Formula	Functional	Remark	Helper TS energy on nitride [eV]	Ratio of additive-assisted to total nitride etch rate	log10 of the nitride etch rate in nm/min	log10 of the selectivity toward nitride
HF/TFA (210 °C, 7000 Pa)	PySCF (B3LYP, small basis)	the pressure is the additive's, beside 1,000 Pa of HF	-0.44	0.97	-1.09	3.66